DFT results

When orthorhombic Al12 Ir1 Rh3 (Imm2, #44) (sheared by +5.4% between the [100] and [001] axes) is calculated with r²SCAN, the mean distance to the nearest neighbour is 2.491 Å, the shortest distance from Rh to its first shell of neighbours is 2.428 Å and the longest distance from Rh to its first shell of neighbours is 2.908 Å.
When In2Al3P5 (R3m) is calculated with GGA-PBEsol, the hole mass (harmonic mean over directions) is 0.284 m_e.
We ran r²SCAN on monoclinic O1 S2 Sn6 Te3 (C2/m, #12) and found that its density is 6.171 g/cm³, its mean distance to the nearest neighbour is 2.797 Å, its lattice constant a is 7.318 Å, its lattice constant b is 12.76 Å, its lattice constant c is 7.232 Å and its β of the conventional cell is 110.5 °.
When MoW3S7Te (P3m1) is calculated with rev-vdW-DF2, the hole mass (harmonic mean over directions) is 1.228 m_e.
When monoclinic As3 Lu3 P2 Sb1 Sc3 (Cm, #8) is calculated with HSE, the density of states within about 0.4 eV of the Fermi level is 0.087 states/eV per atom.
We ran MVS on hexagonal S2 Sn1 Zn1 (P63mc, #186) and found that its hole mass (harmonic mean over directions) is 0.630 m_e.
When monoclinic K1 O1 Tl1 (C2/m, #12) (uniaxial [100] strain of +0.8%) is calculated with r²SCAN, the calculated smallest direct gap is 2.070 eV.
We ran SevenNet-l3i5 (machine-learned potential) on tetragonal Ir1 Li4 O4 (I4/m, #87) (remark: not the ground state) and found that its volume is 11 Å³/atom.